Calculated properties

crystal	symmetry	case	theory	remark	net unpaired spin inside the atomic Voronoi polyhedron [electrons]
diamond cubic Si	-	Sc_i, charge +1, spin 1, about C3v symmetry, nucleus: Si with 4 Si at 2.32 to 2.49 Å and 1 Sc at 2.51 Å, 2.51 Å from the atom with the most spin, mean of 3 alike	DD-PBE0 on HSE06 geometries	the ground state is unsure	0.043
4H-SiC	#186	V_Si, 4H polytype, charge -1, spin 3/2, on the hexagonal site of Si, about C3v symmetry, nucleus: Si with 4 C at 1.88 to 1.89 Å, 4.74 Å from the atom with the most spin, mean of 3 alike	r2SCAN on HSE06 geometries	-	-0.001